Calculated properties

HfC (space group Fm-3m), B trapped at a vacancy of Hf
functional: r²SCAN+rVV10 on rescaled r²SCAN geometries
remark: not checked against measurements; the lone vacancy reconstructs, with host C displaced off the lattice sites
log10 of the vacancies per host atom needed to trap half of the B (100 °C): -69.5
log10 of the vacancies per host atom needed to trap half of the B (400 °C): -38.4
log10 of the vacancies per host atom needed to trap half of the B (800 °C): -24.0

VSi₂ (space group P6₂22), boron trapped by the silicon vacancy
functional: PBEsol on rescaled r²SCAN geometries
remark: not checked against measurements
log10 of the vacancies per host atom needed to trap half of the B (100 °C): -34.8
log10 of the vacancies per host atom needed to trap half of the B (400 °C): -19.9
log10 of the vacancies per host atom needed to trap half of the B (800 °C): -13.0